Computed values

Within ωB97X-D3(BJ), gaseous SeMe(OtBu)⁺ (doublet, cation of: (tert-butoxo)(methyl)selenium) is found to have a distance between the central Se atom and a coordinating C atom of 1.905 angstrom, a distance between the selenium and oxygen atoms of 1.705 angstrom and an angle C-Se-O of 96 degrees.